optB88-vdW//rev-vdW-DF2 predicts that atomic Si adsorbed on Si-terminated tetragonal MoSi2(112) precovered with 14.5 O per nm² (surface cell area 1.24 nm²) (remark: the same calculation in rev-vdW-DF2 missed its lab check on clean surfaces; the surface itself rearranges; the layer rearranges into a higher form than its reference, and a lower one may exist; the layer has a lower arrangement that the search missed; may include a further rebuilding of the surface) has a ΔE_f [SiH4(g)/H2(g) reference] of 1.01 eV and a change in adsorption energy relative to the clean surface (positive = weaker binding) of 1.03 eV.
collision-limit rate theory on ωB97M-V//ωB97X-D3(BJ) predicts that ScBr3 + CH3SH → Sc(CH3S)Br2 + HBr (gas-phase protonolysis) (remark: this method missed its lab check on rates; no saddle was found, and the real rate may be far lower) has a log10 k_∞ at 100 °C (upper limit, k_∞ in cm³ molecule⁻¹ s⁻¹) of -20.3, a log10 k_∞ at 200 °C (upper limit, k_∞ in cm³ molecule⁻¹ s⁻¹) of -18.1, a log10 k_∞ at 300 °C (upper limit, k_∞ in cm³ molecule⁻¹ s⁻¹) of -16.6 and a log10 k_∞ at 400 °C (upper limit, k_∞ in cm³ molecule⁻¹ s⁻¹) of -15.6.
r²SCAN-D4//ωB97X-D3(BJ) gives the gas-phase reaction of TaI5 with HN(CH3)2 to form Ta(N(CH3)2)I4 by proton transfer and HI elimination (remark: the same calculation in ωB97M-V missed its lab check on activation energies; part of the path wasn't followed, so the barrier may be higher) a H(TS) − ΣH(isolated starting reactants) at 298 K for step 1 of 2 on the singlet path of 11.8 kJ mol⁻¹.
r²SCAN ΔSCF on r²SCAN+rVV10 geometries predicts that a W atom (in F5W; bonded to 5 F, and to 2 O of the surface) of reacted WF6 (split into F5W (on Al and O) and F (on Al)) on clean amorphous Al2O3 (adsorption density 0.90 nm⁻²) (remark: not checked against measurements; one small patch, and a learned potential made the glass; other products may be lower; less sure, as electrons probably drifted into a level that the hole pulls down; less sure for a transition metal in a compound) has a XPS chemical shift of W 4f7/2 vs. W bonded to 6 F in WF6(g) of -2.60 eV and a final-state effect on the W 4f7/2 core-electron binding energy shift from W bonded to 6 F in gaseous WF6 of -2.26 eV.